Formula; Space group; Functional; Remark; Energy of mixing ΔE_mix (reference states: Ti2Al3 and Ni2Al3, both in space group I4/mmm) [meV/atom]
TiNiAl3; Cmcm, orthorhombic; MS2; doubtful: it includes the strain energy of another functional's geometry; 151.2